First-principles data

lutetium iron silicide Lu3Fe2Si3 [No. 63] by PBEsol → modulus of elasticity in shear 82.9 GPa, Young's modulus E 203 GPa
Zr4Ta2Mn7 intermetallic [No. 166] by r2SCAN → modulus of elasticity in shear 82 GPa, Young's modulus E 193 GPa
Mn3Fe intermetallic [No. 166] by r2SCAN → ρ 7.16 g/cm3, energy relative to competing phases 129 meV/atom, energy of cohesion 3.46 eV per atom, total density of states (TDOS) at E_F 0.90 per eV per atom
cesium chromium hydride CsCr3H10 [No. 12] by r2SCAN → formation enthalpy -0.03 eV per atom
Hf2W3Zn intermetallic [No. 166] by r2SCAN → ρ 15.32 g/cm3, energy relative to competing phases 179 meV/atom, energy of cohesion 6.37 eV per atom, total density of states (TDOS) at E_F 1.01 per eV per atom
rhenium osmium boride Re4Os5B [No. 10] by r2SCAN → magnetic moment per atom 0.00 μ_B/atom
Sc2FeRh4AlB2 [Pmc21] by r2SCAN → bulk elastic modulus 187 GPa
tulameenite (CuPt2Fe), (101) surface plane by r2SCAN → specific surface energy 2.15 J/m²